* Ge7 Ru8 Si1 (space group R3): HSE06 ΔH_mix relative to RuSi (P213) and RuGe (P213) 5.601 meV per atom